Computed values

amorphous InGaZnO4 of low density (5.24 g/cm³), In atom (neighbours O at 2.14, 2.18, 2.22, 2.23, 2.27 and 2.51 Å; nearest metal Ga at 2.97 Å; 5.29 Å from the defect) at an O vacancy (charge +1; the missing O was bonded to 1 Ga and 2 Zn; nearest metals Ga at 1.8 Å, Zn at 2.0 Å, Zn at 2.2 Å, Zn at 3.0 Å and Ga at 3.6 Å) by HSE06 on r2SCAN geometries (remark: not checked against measurements; a learned potential made the glass; this method's Ga and In couplings were 30 to 70% too small in two measured radicals; the isotropic part lacks core polarization; this form is never the stable one in HSE06) => isotropic hyperfine interaction with the indium-115 nucleus 48.4 MHz, A_min(¹¹⁵In) (hyperfine principal value of smallest magnitude) 47.7 MHz, principal ¹¹⁵In hyperfine coupling constant of intermediate magnitude 47.9 MHz, principal hyperfine parameter Aii of ¹¹⁵In (largest in magnitude) 49.4 MHz